Calculated properties

compound & system & method & remark & isotropic ³³S hyperfine coupling a [MHz] & axial ³³S hyperfine coupling b (A∥ = a + 2b) [MHz] \\
\hline
4H-SiC & S–F complex (S$_\text{C}$–F$_\text{i}$), 4H polytype, charge 0, spin 1/2, on the hexagonal site of C, about Cs symmetry, nucleus: S with 4 Si at 2.16 to 2.25 Å and 1 F at 2.26 Å, part of the defect, 2.16 Å from the atom with the most spin & r2SCAN on HSE06 geometries & probably depends on the cell's size; the isotropic part lacks core polarization & 49.5 & 2.02 \\